Simulation summary

At the LAK on r2SCAN geometries level, an O atom (bonded to 4 Ga at 1.94 to 2.01 Å) in non-crystalline In–Ga–Zn oxide with [In]:[Ga]:[Zn] = 1:4:1 (defect-free, quenched sample 7) (remark: such values missed their lab check; a learned potential made the glass) shows a quadrupole coupling C_Q of ¹⁷O of -1.51 MHz.

According to DFT-r2SCAN, an O atom (bonded to 1 In, 1 Ga and 1 Zn; 2.76 Å from the defect) at an O vacancy holding two H (charge 0; as two H on metals; the missing O was bonded to 4 Zn; nearest metals Zn at 1.9 Å, Zn at 1.9 Å, Zn at 1.9 Å, Zn at 2.2 Å and Ga at 3.5 Å) in amorphous In-Ga-Zn oxide (In:Ga:Zn = 5:1:6) (remark: such values missed their lab check; a learned potential made the glass) has a quadrupole coupling C_Q of ¹⁷O of 4.10 MHz and a field-gradient asymmetry η of 0.40.

At the LAK on r2SCAN geometries level, an O atom (bonded to 3 Ga; 3.03 Å from the defect) at an O vacancy (charge +2; the missing O was bonded to 1 In and 2 Ga; nearest metals Ga at 1.7 Å, Ga at 1.8 Å, In at 2.1 Å, Ga at 2.9 Å and Ga at 3.2 Å) in amorphous oxide of In and Ga in the atomic ratio 1:1 (remark: such values missed their lab check; a learned potential made the glass; includes a lasting rearrangement of the glass) shows a quadrupole coupling C_Q of ¹⁷O of 5.22 MHz.

At the r2SCAN with semicore states level, an O atom (bonded to 3 Ga at 1.90 to 1.96 Å) in amorphous Ga-Zn oxide (Ga:Zn = 5:1) (defect-free, quenched sample 3) (remark: such values missed their lab check; a learned potential made the glass) shows a quadrupole coupling C_Q of ¹⁷O of -4.74 MHz.

According to DFT-r2SCAN, an O atom (bonded to 2 Ga and 1 Zn; 2.78 Å from the defect) at interstitial H (charge +1; as a hydroxyl; nearest metals Zn at 2.3 Å, Ga at 2.4 Å, Zn at 2.5 Å, Ga at 2.6 Å and Zn at 3.1 Å) in non-crystalline In–Ga–Zn oxide with [In]:[Ga]:[Zn] = 1:1:4 (remark: such values missed their lab check; a learned potential made the glass; includes a lasting rearrangement of the glass) has a quadrupole coupling C_Q of ¹⁷O of 5.82 MHz and a field-gradient asymmetry η of 0.13.

According to DFT-r2SCAN, an O atom (bonded to 1 In, 2 Ga and 1 Zn; 3.40 Å from the defect) at an O vacancy holding one H (charge -1; as H on metal; the missing O was bonded to 2 In and 1 Ga; nearest metals In at 1.8 Å, In at 1.8 Å, Ga at 2.1 Å, In at 3.1 Å and Ga at 3.2 Å) in non-crystalline In–Ga–Zn oxide with [In]:[Ga]:[Zn] = 4:2:3 (remark: such values missed their lab check; a learned potential made the glass; it may ionize in a larger cell; metals trap two of the electrons, and in HSE06 such forms are almost never as stable as charge +1) has a quadrupole coupling C_Q of ¹⁷O of 2.01 MHz and a field-gradient asymmetry η of 0.78.

At the HSE06 on r2SCAN geometries level, an O atom (bonded to 2 In and 1 Ga; 3.55 Å from the defect) at an O vacancy holding one H (charge +1; as H on metal; the missing O was bonded to 2 In and 1 Ga; nearest metals Ga at 2.0 Å, In at 2.1 Å, In at 2.2 Å, In at 3.4 Å and In at 3.6 Å) in amorphous oxide of In and Ga in the atomic ratio 2:1 (remark: such values missed their lab check; a learned potential made the glass; includes a lasting rearrangement of the glass) shows a quadrupole coupling C_Q of ¹⁷O of 4.93 MHz.

According to HSE06 on r2SCAN geometries, an O atom (bonded to 4 Zn; 3.37 Å from the defect) at an O vacancy holding two H (charge 0; as two H on metals; the missing O was bonded to 3 In and 1 Zn; nearest metals In at 2.0 Å, In at 2.1 Å, Zn at 2.5 Å, In at 2.6 Å and Zn at 3.2 Å) in amorphous In-Ga-Zn oxide (In:Ga:Zn = 2:1:3) (remark: such values missed their lab check; a learned potential made the glass; the sign means little, as η is near 1) has a quadrupole coupling C_Q of ¹⁷O of 1.90 MHz.

At the HSE06 on r2SCAN geometries level, an O atom (bonded to 2 In, 1 Ga and 1 Zn; 3.32 Å from the defect) at an O vacancy holding one H (charge -1; as H on metal; the missing O was bonded to 2 In and 2 Ga; nearest metals Ga at 1.6 Å, In at 2.1 Å, Ga at 2.2 Å, In at 2.8 Å and Zn at 3.4 Å) in non-crystalline In–Ga–Zn oxide with [In]:[Ga]:[Zn] = 3:2:1 (remark: such values missed their lab check; a learned potential made the glass; it may ionize in a larger cell; metals trap two of the electrons, and in HSE06 such forms are almost never as stable as charge +1) shows a quadrupole coupling C_Q of ¹⁷O of -2.57 MHz.

According to LAK on r2SCAN geometries, an O atom (bonded to 2 Ga and 1 Zn; 3.04 Å from the defect) (the lower in coupling of 2 such) at an O vacancy (charge 0; the missing O was bonded to 1 Ga and 3 Zn; nearest metals Zn at 1.5 Å, Ga at 1.6 Å, Zn at 2.0 Å, Zn at 2.7 Å and Zn at 3.5 Å) in non-crystalline In–Ga–Zn oxide with [In]:[Ga]:[Zn] = 1:3:6 (remark: such values missed their lab check; a learned potential made the glass) has a quadrupole coupling C_Q of ¹⁷O of 5.02 MHz.

According to LAK on r2SCAN geometries, an O atom (of a hydroxyl; neighbours In at 2.24 Å (which has 6 O), In at 2.42 Å (5 O), In at 2.51 Å (5 O); H at 0.971 Å; 0.97 Å from the defect) at an O vacancy holding two H (charge +2; as one H on metal and a hydroxyl; the missing O was bonded to 3 In; nearest metals In at 2.0 Å, In at 2.3 Å, In at 2.7 Å, Zn at 2.8 Å and In at 3.5 Å) in amorphous In-Zn oxide (In:Zn = 5:1) (remark: such values missed their lab check; a learned potential made the glass) has a quadrupole coupling C_Q of ¹⁷O of -6.57 MHz and a field-gradient asymmetry η of 0.49.

At the r2SCAN with semicore states level, an O atom (bonded to 2 Ga and 1 Zn at 1.84 to 1.98 Å) in amorphous oxide of Ga and Zn in the atomic ratio 2:1 (defect-free, quenched sample 4) (remark: such values missed their lab check; a learned potential made the glass) shows a quadrupole coupling C_Q of ¹⁷O of -2.05 MHz.

At the r2SCAN with semicore states level, an O atom (bonded to 3 In and 1 Ga at 1.80 to 2.52 Å) in a-InGaZnO₄ obtained at a quenching rate of 3 K ps⁻¹ (defect-free, quenched sample 6) (remark: such values missed their lab check; a learned potential made the glass; the sign means little, as η is near 1) shows a quadrupole coupling C_Q of ¹⁷O of -2.30 MHz.

According to DFT-r2SCAN, an O atom (bonded to 1 In, 1 Ga and 1 Zn; to 2 In, 1 Ga and 1 Zn without the defect; 2.66 Å from the defect) at interstitial H (charge +1; as a hydroxyl; nearest metals Zn at 2.4 Å, Zn at 2.5 Å, Zn at 2.5 Å, In at 2.6 Å and In at 3.0 Å) in non-crystalline In–Ga–Zn oxide with [In]:[Ga]:[Zn] = 2:1:2 (remark: such values missed their lab check; a learned potential made the glass; includes a lasting rearrangement of the glass) has a quadrupole coupling C_Q of ¹⁷O of 4.67 MHz and a field-gradient asymmetry η of 0.62.

At the LAK on r2SCAN geometries level, an O atom (bonded to 2 In and 1 Ga at 1.85 to 2.12 Å) in non-crystalline In–Ga–Zn oxide with [In]:[Ga]:[Zn] = 3:1:1 (defect-free, quenched sample 6) (remark: such values missed their lab check; a learned potential made the glass) shows a quadrupole coupling C_Q of ¹⁷O of 4.79 MHz.

At the LAK on r2SCAN geometries level, an O atom (bonded to 4 Zn; 3.02 Å from the defect) at an O vacancy (charge +2; the missing O was bonded to 2 In and 2 Zn; nearest metals Zn at 2.3 Å, Zn at 2.4 Å, In at 2.4 Å, In at 2.7 Å and Zn at 2.9 Å) in amorphous oxide of In and Zn in the atomic ratio 1:5 (remark: such values missed their lab check; a learned potential made the glass) shows a quadrupole coupling C_Q of ¹⁷O of 5.08 MHz.

According to HSE06 on r2SCAN geometries, an O atom (bonded to 1 Ga and 2 Zn; 3.33 Å from the defect) at interstitial H (charge +1; as a hydroxyl; nearest metals Zn at 2.4 Å, Zn at 2.6 Å, Zn at 2.8 Å, Ga at 2.9 Å and In at 3.0 Å) in amorphous In-Ga-Zn oxide (In:Ga:Zn = 1:1:2) (remark: such values missed their lab check; a learned potential made the glass; includes a lasting rearrangement of the glass) has a quadrupole coupling C_Q of ¹⁷O of 5.18 MHz.

At the LAK on r2SCAN geometries level, an O atom (bonded to 3 In and 1 Zn; 3.23 Å from the defect) at an O vacancy holding one H (charge -1; as H on metal; the missing O was bonded to 3 In; nearest metals In at 2.0 Å, In at 2.1 Å, In at 2.3 Å, In at 3.1 Å and In at 3.3 Å) in non-crystalline In–Ga–Zn oxide with [In]:[Ga]:[Zn] = 4:1:1 (remark: such values missed their lab check; a learned potential made the glass; metals trap two of the electrons, and in HSE06 such forms are almost never as stable as charge +1; includes a lasting rearrangement of the glass) shows a quadrupole coupling C_Q of ¹⁷O of -2.35 MHz.

At the LAK on r2SCAN geometries level, an O atom (bonded to 1 Ga and 3 Zn; 3.78 Å from the defect) at an O vacancy holding two H (charge +2; as one H on metal and a hydroxyl; the missing O was bonded to 2 Ga and 1 Zn; nearest metals Ga at 1.8 Å, Zn at 2.2 Å, Ga at 2.9 Å, Zn at 3.1 Å and Ga at 3.2 Å) in amorphous oxide of Ga and Zn in the atomic ratio 1:1 (remark: such values missed their lab check; a learned potential made the glass) shows a quadrupole coupling C_Q of ¹⁷O of -1.45 MHz.

At the r2SCAN with semicore states level, an O atom (bonded to 2 Ga and 1 Zn at 1.82 to 2.02 Å) in amorphous In-Ga-Zn oxide (In:Ga:Zn = 2:3:1) (defect-free, quenched sample 7) (remark: such values missed their lab check; a learned potential made the glass) shows a quadrupole coupling C_Q of ¹⁷O of 5.99 MHz.

At the LAK on r2SCAN geometries level, an O atom (bonded to 4 Zn; 2.59 Å from the defect) at an O vacancy holding one H (charge -1; as H on metal; the missing O was bonded to 2 Ga and 1 Zn; nearest metals Ga at 1.4 Å, Ga at 1.6 Å, Zn at 1.7 Å, Zn at 3.2 Å and Zn at 3.3 Å) in amorphous Ga-Zn oxide (Ga:Zn = 1:5) (remark: such values missed their lab check; a learned potential made the glass; it may ionize in a larger cell; metals trap two of the electrons, and in HSE06 such forms are almost never as stable as charge +1) shows a quadrupole coupling C_Q of ¹⁷O of -2.10 MHz.

At the LAK on r2SCAN geometries level, an O atom (bonded to 3 Ga; 2.46 Å from the defect) at an O vacancy with one H 2.9 Å away (charge -1; as H on metal; the missing O was bonded to 3 Ga; the metals nearest to the vacant site are Ga at 1.3 Å, Ga at 1.6 Å, Ga at 2.6 Å, Ga at 3.5 Å and Ga at 3.5 Å) in amorphous Ga2O3 (remark: such values missed their lab check; a learned potential made the glass; metals trap two of the electrons) shows a quadrupole coupling C_Q of ¹⁷O of 4.00 MHz.

At the DFT-r2SCAN level, an O atom (bonded to 3 In and 1 Zn; 3.29 Å from the defect) at an O vacancy holding two H (charge +2; as one H on metal and a hydroxyl; the missing O was bonded to 4 In; nearest metals In at 1.9 Å, In at 2.0 Å, In at 2.4 Å, In at 2.6 Å and In at 3.3 Å) in amorphous oxide of In and Zn in the atomic ratio 2:1 (remark: such values missed their lab check; a learned potential made the glass; includes a lasting rearrangement of the glass) shows a quadrupole coupling C_Q of ¹⁷O of 2.98 MHz and a field-gradient asymmetry η of 0.56.

At the LAK on r2SCAN geometries level, an O atom (bonded to 2 In and 2 Zn; 3.40 Å from the defect) at interstitial H (charge -1; as a hydroxyl; nearest metals In at 2.4 Å, Zn at 2.5 Å, Zn at 2.5 Å, In at 2.6 Å and Zn at 3.4 Å) in amorphous oxide of In and Zn in the atomic ratio 1:2 (remark: such values missed their lab check; a learned potential made the glass; it may ionize in a larger cell; metals trap two of the electrons, and in HSE06 such forms are almost never as stable as charge +1) shows a quadrupole coupling C_Q of ¹⁷O of 2.28 MHz.

At the LAK on r2SCAN geometries level, an O atom (bonded to 1 In and 2 Ga at 1.85 to 2.22 Å) in amorphous oxide of In and Ga in the atomic ratio 1:2 (defect-free, quenched sample 3) (remark: such values missed their lab check; a learned potential made the glass) shows a quadrupole coupling C_Q of ¹⁷O of 4.24 MHz.

According to DFT-r2SCAN, an O atom (bonded to 4 Ga; 2.24 Å from the defect) at an O vacancy (charge +2; the missing O was bonded to 3 Ga; nearest metals Ga at 1.6 Å, Ga at 2.0 Å, Ga at 2.1 Å, In at 2.9 Å and Ga at 3.6 Å) in amorphous oxide of In and Ga in the atomic ratio 1:5 (remark: such values missed their lab check; a learned potential made the glass) has a quadrupole coupling C_Q of ¹⁷O of 3.92 MHz and a field-gradient asymmetry η of 0.67.

According to LAK on r2SCAN geometries, an O atom (bonded to 2 In and 1 Ga; to 3 In and 1 Ga without the defect; 1.69 Å from the defect) at an O vacancy (charge +2; the missing O was bonded to 2 In and 1 Ga; nearest metals Ga at 2.1 Å, In at 2.5 Å, In at 2.7 Å, In at 3.1 Å and In at 3.2 Å) in amorphous In-Ga oxide (In:Ga = 3:1) (remark: such values missed their lab check; a learned potential made the glass) has a quadrupole coupling C_Q of ¹⁷O of 4.13 MHz.

At the DFT-r2SCAN level, an O atom (bonded to 1 Ga and 3 Zn; 2.82 Å from the defect) at interstitial H (charge +1; as a hydroxyl; nearest metals In at 2.6 Å, Zn at 2.7 Å, In at 2.8 Å, Zn at 2.9 Å and In at 3.0 Å) in non-crystalline In–Ga–Zn oxide with [In]:[Ga]:[Zn] = 1:2:1 (remark: such values missed their lab check; a learned potential made the glass) shows a quadrupole coupling C_Q of ¹⁷O of 2.07 MHz and a field-gradient asymmetry η of 0.89.

According to LAK on r2SCAN geometries, an O atom (bonded to 2 In and 2 Zn; 2.92 Å from the defect) at an O vacancy holding one H (charge +1; as H on metal; the missing O was bonded to 4 In; nearest metals In at 2.0 Å, In at 2.0 Å, In at 2.3 Å, In at 3.6 Å and In at 3.6 Å) in non-crystalline In–Ga–Zn oxide with [In]:[Ga]:[Zn] = 5:1:3 (remark: such values missed their lab check; a learned potential made the glass) has a quadrupole coupling C_Q of ¹⁷O of 2.49 MHz.

At the LAK on r2SCAN geometries level, an O atom (bonded to 4 In; 3.10 Å from the defect) at interstitial H (charge +1; as a hydroxyl; nearest metals In at 2.6 Å, In at 2.6 Å, In at 2.6 Å, In at 2.7 Å and In at 2.8 Å) in amorphous-phase In₂O₃ (remark: such values missed their lab check; a learned potential made the glass) shows a quadrupole coupling C_Q of ¹⁷O of -2.30 MHz.